DFT results

| Formula | Symmetry | Theory | Result |
|---|---|---|---|
| cubic AlFe2Ge | Pm-3m | r2SCAN meta-GGA | unscreened free-electron (Drude) plasma energy 3.04 eV; lowest plasmon energy ħω_pl 20.47 eV; solar energy absorption of an opaque layer 48 %; luminous transmittance of a 10 nm thick film 28 %; average imaginary part of the interband relative permittivity (800–2500 nm) 29 |
| Sc2Mg2Ti | I4/mmm | r2SCAN meta-GGA | unscreened free-electron (Drude) plasma energy 2.58 eV; lowest bare plasma energy over all polarisations 1.86 eV; lowest plasmon energy ħω_pl 12.95 eV; −ε′/ε″ (633 nm) 0.37; solar energy absorption of an opaque layer 37 %; luminous transmittance of a 10 nm thick film 23 % |
| ZrAu6Al2 | P-3m1 | r2SCAN meta-GGA | unscreened free-electron (Drude) plasma energy 4.73 eV; lowest bare plasma energy over all polarisations 3.59 eV; lowest plasmon energy ħω_pl 12.02 eV; −ε′/ε″ (633 nm) 0.26; solar energy absorption of an opaque layer 38 %; luminous transmittance of a 10 nm thick film 29 % |
| orthorhombic InRh5Mg6 | Immm | r2SCAN meta-GGA | unscreened free-electron (Drude) plasma energy 4.28 eV; lowest bare plasma energy over all polarisations 3.94 eV; lowest plasmon energy ħω_pl 14.70 eV; −ε′/ε″ (633 nm) 0.56; solar energy absorption of an opaque layer 36 %; luminous transmittance of a 10 nm thick film 29 % |
| L10 FePt | P4/mmm | r2SCAN meta-GGA | unscreened free-electron (Drude) plasma energy 6.93 eV; lowest bare plasma energy over all polarisations 6.75 eV; solar energy absorption of an opaque layer 38 %; luminous transmittance of a 10 nm thick film 15 %; hyperbolic bandwidth 0.00 eV; average imaginary part of the interband relative permittivity (800–2500 nm) 13 |
| tetragonal FeScC2 | P4/nmm | r2SCAN meta-GGA | unscreened free-electron (Drude) plasma energy 2.97 eV; lowest bare plasma energy over all polarisations 1.64 eV; solar energy absorption of an opaque layer 48 %; luminous transmittance of a 10 nm thick film 26 %; average imaginary part of the interband relative permittivity (800–2500 nm) 27 |
| tetragonal Ru3CoY2Si4 | P-4m2 | r2SCAN meta-GGA | unscreened free-electron (Drude) plasma energy 4.30 eV; lowest bare plasma energy over all polarisations 3.93 eV; lowest plasmon energy ħω_pl 18.39 eV; solar energy absorption of an opaque layer 47 %; luminous transmittance of a 10 nm thick film 29 %; hyperbolic bandwidth 0.00 eV |
| CsCl-type AlGd | - | r2SCAN meta-GGA | unscreened free-electron (Drude) plasma energy 3.21 eV; lowest plasmon energy ħω_pl 13.45 eV; solar energy absorption of an opaque layer 43 %; luminous transmittance of a 10 nm thick film 17 %; average imaginary part of the interband relative permittivity (800–2500 nm) 24 |
| monoclinic Sn4Cu2La3 | C2/m | r2SCAN meta-GGA | unscreened free-electron (Drude) plasma energy 2.65 eV; lowest bare plasma energy over all polarisations 2.17 eV; lowest plasmon energy ħω_pl 12.86 eV; solar energy absorption of an opaque layer 48 %; luminous transmittance of a 10 nm thick film 25 %; hyperbolic bandwidth 0.00 eV |
| trigonal Al2Ni2Si | P-3m1 | r2SCAN meta-GGA | unscreened free-electron (Drude) plasma energy 5.46 eV; lowest bare plasma energy over all polarisations 3.77 eV; lowest plasmon energy ħω_pl 18.78 eV; solar energy absorption of an opaque layer 47 %; luminous transmittance of a 10 nm thick film 28 %; hyperbolic bandwidth 0.00 eV |
| tetragonal RhMoV | P4/nmm | r2SCAN meta-GGA | unscreened free-electron (Drude) plasma energy 4.58 eV; lowest bare plasma energy over all polarisations 3.13 eV; lowest plasmon energy ħω_pl 11.89 eV; solar energy absorption of an opaque layer 34 %; luminous transmittance of a 10 nm thick film 10 %; hyperbolic bandwidth 0.00 eV |
| orthorhombic Zn3Pt4Y2 | Cmce | r2SCAN meta-GGA | unscreened free-electron (Drude) plasma energy 2.86 eV; lowest bare plasma energy over all polarisations 2.36 eV; lowest plasmon energy ħω_pl 13.09 eV; −ε′/ε″ (633 nm) 0.01; solar energy absorption of an opaque layer 40 %; luminous transmittance of a 10 nm thick film 25 % |
| MgSc4S5 | I4/m | r2SCAN meta-GGA | unscreened free-electron (Drude) plasma energy 4.48 eV; lowest bare plasma energy over all polarisations 3.88 eV; lowest plasmon energy ħω_pl 2.53 eV; width of the transparent region above the plasmon frequency 1.28 eV; −ε′/ε″ (633 nm) 1.9; solar energy absorption of an opaque layer 36 % |
| orthorhombic Y3Ge2Se | Immm | r2SCAN meta-GGA | unscreened free-electron (Drude) plasma energy 3.45 eV; lowest bare plasma energy over all polarisations 2.86 eV; lowest plasmon energy ħω_pl 15.50 eV; solar energy absorption of an opaque layer 56 %; luminous transmittance of a 10 nm thick film 48 %; hyperbolic bandwidth 0.00 eV |
| monoclinic Ga2In2Ag7 | C2/m | r2SCAN meta-GGA | unscreened free-electron (Drude) plasma energy 6.05 eV; lowest bare plasma energy over all polarisations 5.45 eV; lowest plasmon energy ħω_pl 9.13 eV; −ε′/ε″ (633 nm) 1.3; solar energy absorption of an opaque layer 23 %; luminous transmittance of a 10 nm thick film 26 % |
| SrLaRh2Al4 | Amm2 | r2SCAN meta-GGA | unscreened free-electron (Drude) plasma energy 3.64 eV; lowest bare plasma energy over all polarisations 3.03 eV; lowest plasmon energy ħω_pl 13.69 eV; −ε′/ε″ (633 nm) 0.23; solar energy absorption of an opaque layer 42 %; luminous transmittance of a 10 nm thick film 37 % |